Computed values

Formula  Space group  Method  Average interband ε₂ between 800 and 2500 nm
Ba2In2Ga  C2/m  r2SCAN  22
Ba2MgGa4Al3  P-4m2  r2SCAN  27